Calculated properties

SCAN+rVV10 predicts that RaMgAsH in P3m1 has a hole mass (harmonic mean over directions) of 0.837 m_e.